DFT results

Compound	Space group	System	Method	Result
BaNi$_{4}$Pr$_{3}$(010)	P2/c	spin-restricted	r2SCAN	work function 2.16 eV
HfLuPt$_{2}$	Pmmn	-	r2SCAN+rVV10	net magnetic moment 0.00 μB/atom